DFT results

Y₂CaO₄ (Fd3̄m)
functional: r²SCAN
bulk modulus: 120 GPa

Al₃AuY₃Si₂ (P6̄2m), (101̄0) facet, 17.9 Å slab
functional: LDA
density of states within about 0.2 eV of the Fermi level: 0.451 states/eV per atom